DFT results

Calculations on Ti2AsTe2 (R-3m) with r²SCAN+D4 yield a shear modulus of 25 GPa and a Young's modulus of 63 GPa. Calculations on the (001) face of strontium yttrium silver sulfide Sr₂YAg₅S₆ (C2/m, No. 12) with r2SCAN (remark: may be polar) yield a surface energy of 0.61 J/m2. Calculations on the (001) face of strontium hexafluoroarsenate (P4̄m2, No. 115) with HSE06, as a correction to r²SCAN+rVV10 yield an ionisation energy by HSE06 of 12.26 eV and an electron affinity by HSE06 at the most stable face of 4.01 eV. With r2SCAN, we obtain for the (211) face of intermetallic TaPt (P4/mmm, No. 123) a work function of 4.43 eV. With DD-r²SCANH with spin-orbit coupling, we obtain for zinc oxysulfate (P2₁/m, No. 11) a calculated band gap of 7.82 eV. Calculations on the titanium niobium oxide Ti₃NbO₈ (P2/m, No. 10) with r2SCAN yield a volume of 10.8 Å³/atom. With optB86b-vdW, we obtain for the bismuth telluride Bi₃Te₄ (R3̄m, No. 166) a barrier to sliding of 7.60 meV/Å² and a barrier to sliding, at the harder gap if there are two of 7.60 meV/Å². Calculations on MgVSi2O6 (C2/c) with r²SCAN+U yield a shear modulus of 80 GPa and a Young's modulus of 199 GPa. Calculations on the (001) face of intermetallic Hf₂Pd₃Cu (P4mm, No. 99) with RPA, on RPBE's structures yield an adsorption energy of H in the RPA of -0.31 eV. With r2SCAN, we obtain for the (302̄) face of intermetallic Ni₅Pd₇ (C2/m, No. 12) a work function of 4.77 eV. Calculations on the (131) face of HgCsSbSe₃ (Cmc2₁, No. 36) with r²SCAN+rVV10 (remark: perhaps lowered by a distortion) yield a surface energy of 0.29 J/m2. Calculations on the (110) face of intermetallic LiMgCuAl (F4̄3m, No. 216) with r2SCAN yield a surface energy of 0.91 J/m2. Calculations on FeTh5Se4 (C2/m) with r2SCAN yield a share of the equilibrium shape on {001} of 22 %. Calculations on Cs2SnTe4 (Pnma) with r²SCAN+rVV10 yield a volume of 41.5 Å³/atom. Calculations on Al₂Te₄O₁₁ (P1, No. 1) with r²SCAN+D4 yield a formation energy of -1.67 eV/atom. Calculations on the strontium niobium oxide SrNb₂O₄ (Pbcm, No. 57) with HSEsol yield a calculated least direct gap of 2.19 eV, a density of 6.18 g/cm³ and an energy above competing phases of -66 meV/atom.